Simulation summary

We ran LAK on r2SCAN geometries on an O atom (bonded to 3 In and 1 Zn; to 3 In and 2 Zn without the defect; 3.16 Å from the defect) at an O vacancy (charge 0; the missing O was bonded to 2 In and 2 Zn; nearest metals In at 1.4 Å, Zn at 2.0 Å, Zn at 2.0 Å, Zn at 3.3 Å and Ga at 3.3 Å) in amorphous InGaZnO4 (cooled at 270 K/ps) (remark: such values missed their lab check; a learned potential made the glass; the structure isn't a minimum in HSE06; includes a lasting rearrangement of the glass) and found that its ¹⁷O quadrupolar coupling constant C_Q is -1.67 MHz.